crystal & space group & case & functional & result \\
\hline
RuAg & P4/mmm & on the lattice of RuIr & PBEsol & density of states N(E) averaged over approximately E$_{F}$ ± 0.2 eV 1.441 states/eV per atom; average band velocity magnitude at E$_{F}$ 3.417 10⁵ m/s \\
tetragonal NbO$_{6}$Pb$_{2}$Sn & P4/mmm, No. 123 & pressure: 15 GPa & LDA & density of states N(E) averaged over approximately E$_{F}$ ± 0.2 eV 0.384 states/eV per atom \\
trigonal AgNi & P3m1, No. 156 & with the lattice vectors of AgCu & vdW-DF-cx & density of states N(E) averaged over approximately E$_{F}$ ± 0.2 eV 1.179 states/eV per atom; average band velocity magnitude at E$_{F}$ 2.424 10⁵ m/s; spin polarization ratio near the Fermi energy -67.26 %; maximum spin magnetic moment on a single atom 0.553 μ_B \\
hexagonal Ba$_{3}$Si & P6$_{3}$/mcm, No. 193 & - & PBE+D3(BJ) & density of states N(E) averaged over approximately E$_{F}$ ± 0.2 eV 1.529 states/eV per atom; G$_{VRH}$ 3.94 GPa; Hill Young's modulus E$_{H}$ 10.08 GPa; single-crystal elastic constant C11 13.95 GPa; single-crystal elastic constant C12 4.78 GPa; single-crystal elastic constant C13 4.73 GPa \\